DFT results

PET-OMAD-S (machine-learned potential) gives ordered Ba0.5Ca0.5Cu2Si2N [#65] (remark: doubtful: the cell and its end members may not have kept one structure) a mixing energy relative to CaCu2Si2N and BaCu2Si2N in the I4/mmm structure of 22.08 meV per atom.